Calculated properties

r2SCAN+rVV10 shifted to the HSE06 gap predicts that CrK2P2S7 in C2/m, #12 has a principal refractive index at 589 nm (16° from a) of 2.14, a 589 nm refractive index for polarization 36° off the c-axis of 2.39 and a refractive index nb at 589 nm of 2.42.
r2SCAN+rVV10 shifted to the HSE06 gap predicts that LiTbTe2 in P-3m1 has a no(589 nm) of 3.53 and a RI at 589 nm (along c) of 3.22.
r2SCAN+rVV10 shifted to the HSE06 gap predicts that C11H18O3S2 in C2 has a refractive index nb at 589 nm of 1.67, a refractive index at 589 nm nearly normal to the bc plane of 1.69 and a 589 nm refractive index for polarization 4° off the c-axis of 1.74.
r2SCAN+U shifted to the HSE06 gap gives TiRhF6 in P-1, #2 a principal refractive index at 589 nm (21° from a) of 1.86, a 589 nm refractive index for polarization 31° off the c-axis of 1.89 and a 589 nm refractive index along an indicatrix axis inclined at 58° to b of 1.97.
r2SCAN+U shifted to the HSE06 gap predicts that Ti3Cr2La2Ba3O15 in Cmmm, #65 has a refractive index along the a axis at 589 nm of 2.36, a refractive index nb at 589 nm of 2.38 and a RI at 589 nm (along c) of 2.33.
r2SCAN shifted to the HSE06 gap predicts that V2AlTlO8 in C2/m, #12 has a refractive index nb at 589 nm of 2.11, a refractive index at 589 nm nearly normal to the bc plane of 2.16 and a 589 nm refractive index for polarization 7° off the c-axis of 2.24.
r2SCAN shifted to the HSE06 gap gives TaSbO4 in Pnna, #52 a refractive index along the a axis at 589 nm of 2.38, a refractive index nb at 589 nm of 2.29 and a RI at 589 nm (along c) of 2.27. When TaSbO4 (stibiotantalite, Pna21) is measured, the refractive index is 2.457 (at 589 nm, greatest principal value, natural mineral) and the refractive index is 2.45 (at 589 nm, greatest principal value).
r2SCAN shifted to the HSE06 gap gives CaBPO5 in P3_121, #152 a no(589 nm) of 1.66 and a RI at 589 nm (along c) of 1.67.
r2SCAN shifted to the HSE06 gap predicts that ZnTiN2 in Pna21 has a refractive index along the a axis at 589 nm of 2.70, a refractive index nb at 589 nm of 2.67 and a RI at 589 nm (along c) of 2.74.
r2SCAN shifted to the HSE06 gap + spin-orbit coupling gives Bi2SeCl2 in C2/m, #12 a refractive index nb at 589 nm of 2.78, a principal refractive index at 589 nm (21° from a) of 3.14 and a 589 nm refractive index for polarization 36° off the c-axis of 3.34.
r2SCAN+rVV10 shifted to the HSE06 gap predicts that C9H12CuN4O6 in P-1, #2 has a 589 nm refractive index along an indicatrix axis inclined at 24° to b of 1.54, a principal refractive index at 589 nm (47° from a) of 1.68 and a principal refractive index at 589 nm (46° from a) of 1.76.
r2SCAN shifted to the HSE06 gap gives OsCsTeO6 in Imma, #74 a refractive index along the a axis at 589 nm of 3.90, a refractive index nb at 589 nm of 2.15 and a RI at 589 nm (along c) of 2.41.
r2SCAN+rVV10 shifted to the HSE06 gap predicts that AlGaCdSe4 in I-4, #82 has a no(589 nm) of 2.65 and a RI at 589 nm (along c) of 2.64.
r2SCAN shifted to the HSE06 gap gives AgCO3 in C2/c a principal refractive index at 589 nm (48° from a) of 2.92, a 589 nm refractive index for polarization 14° off the c-axis of 2.48 and a refractive index nb at 589 nm of 5.85.
r2SCAN shifted to the HSE06 gap gives TlSc3B4O12 in R32, #155 a no(589 nm) of 2.03 and a RI at 589 nm (along c) of 1.89.
r2SCAN shifted to the HSE06 gap + spin-orbit coupling predicts that BiSr3N in P6_3/mmc, #194 has a no(589 nm) of 3.54 and a RI at 589 nm (along c) of 3.38.